DFT results

Formula; Case; Method; Remark; Result
Co(0001) surface with an adatom; reaction Co(HCOO)* → Co(HCOO)(g) at the added Co atom (originally bonded to 3 Co), simulation cell with a 1.31 nm² cross-section parallel to the surface; RPBE//r2SCAN+rVV10; "not checked against measurements; a state may be metastable"; desorption energy of the etch product 3.20 eV
single interstitial Cu atom in a-ZnSnO₃; charge q = +1, EF − E_VBM = Eg/2, mean of the per-cell minimum-energy sites; DD-PBE0 on r2SCAN geometries; "not checked against measurements; a learned potential made the glass"; solution energy (against a free Cu atom) -3.62 eV